DFT results

Calculations on atomic H adsorbed on bare monoclinic WO3(001) (coverage 0.92 per nm²) with rev-vdW-DF2//r2SCAN+rVV10 (remark: not checked against measurements; the gap nearly closes, so it's sensitive to the cell and method) yield an adsorption energy E$_{ads}$ (negative = exothermic) of -2.85 eV and an E$_{ad}$ referenced to 0.5 H$_{2}$ of -0.42 eV.